Rb2InBiBrCl5 in P1 by r2SCAN meta-GGA -> atomic volume 35.7 Å^3/atom
Pt2PTe3 in P-3m1 by r²SCAN+D3(BJ)-ATM -> atomic volume 23.1 Å^3/atom
K2TeSe3 in P21/c by DFT (PBEsol) -> atomic volume 34.5 Å^3/atom
Hf4Ir3RhAs4 in P-43m by DFT-LDA -> atomic volume 18.1 Å^3/atom
CaRhAsF in P4/nmm by r²SCAN+D3(BJ) -> atomic volume 16.2 Å^3/atom
Ge3C2 in Imm2 by DFT (PBEsol) -> atomic volume 13.6 Å^3/atom
intermetallic BaIn2Ir4Sn4 in I-42m by DFT (PBEsol) -> atomic volume 21.9 Å^3/atom
intermetallic Ti2Al5 in C2/m by DFT (PBEsol) -> atomic volume 16.2 Å^3/atom